Calculated properties

r²SCAN gives a (110)-oriented LiPdH<sub>3</sub> surface [Pm-3m] a work function of 4.43 eV.
r²SCAN gives a (100)-oriented La<sub>3</sub>SnSi surface [Cmmm] a work function of 2.58 eV.
r²SCAN gives the (113) surface of MgFePt6 [P4/mmm] a work function of 4.96 eV.
r²SCAN predicts that a (11-20)-oriented TaAg<sub>2</sub> surface [P6/mmm] has a work function of 4.97 eV.